Calculated properties

r²SCAN run on Sc2Mn3Co (space group Cmcm, No. 63) finished: formation energy = -0.16 eV/atom
HSE run on Zr3TeCl7 (space group P-3m1) finished: calculated E_gap = 1.11 eV
r²SCAN run on Li4Co3Ti3Nb2O16 (space group Cm, No. 8) finished: maximum on-site magnetic moment = 2.53 μB, μ_0M = 0.00 T, FM stabilisation energy against the most favourable competing order = -14 meV per magnetic atom
r²SCAN run on Pb2SiSe4 (space group P21/c, No. 14), neutral selenium vacancy, under selenium-rich conditions finished: ΔE_f = 2.13 eV
r²SCAN run on YNi5Zn7 (space group Imm2) finished: formation energy = -0.30 eV/atom
r²SCAN run on TiVTc2(211) surface (space group Fm-3m, No. 225) finished: workfunction = 4.03 eV
r²SCAN run on TbFe2Al (space group P-3m1, No. 164) finished: density ρ = 7.34 g/cm^3, energy relative to competing phases = 67 meV/atom, Fermi-level density of states = 0.60 per eV per atom
r²SCAN run on Mo5AlGe2 (space group I4/mcm, No. 140), neutral molybdenum vacancy finished: total magnetic moment difference (cell with one vacancy minus perfect cell) = 0.00 μB